| Formula | Space group | Functional | Calculated band gap [eV] |
|---|---|---|---|
| Cu2PbS2Se | Imm2 | MN12-SX | 0.00 |